Task: estimate the PET-OMat-S (machine-learned potential) result for SiSbTe3 [Cm] (remark: doubtful: it includes the strain energy of another functional's geometry).
Answer: energy relative to the Cm ordering with 33% unlike pairs -0.171 meV atom⁻¹

Q: What does r²SCAN give for Ta4SnC2As [P-6m2]?
A: The cell volume per atom is 15.0 Å^3/atom.

Task: estimate the OFR2 result for AgMnS$_{2}$ [R3m].
Answer: magnetic moment per atom 0.52 μ_B/atom

Q: What does SCAN+rVV10 give for Br$_{2}$Cl$_{4}$Ge$_{3}$ [P$\bar{3}$m1] (using the Sn$_{3}$Cl$_{4}$Br$_{2}$ cell parameters)?
A: The hole effective mass (harmonic mean over directions) is 1.715 m0.